[r2SCAN] ordered Sr₀.₅Ca₀.₅SnO₃ (space group Pmn2₁), (010) face, terminated by 2 O, with Ca beneath: E_surf = 1.4 J/m2
[r2SCAN] ErH3 (space group P-3c1), (0001) surface, ending in 3 H over H: E_surf = 0.6 J/m2